Computed values

monoclinic K2S3O10 (C2, No. 5) by r2SCAN meta-GGA => formation energy from the elements -1.63 eV/atom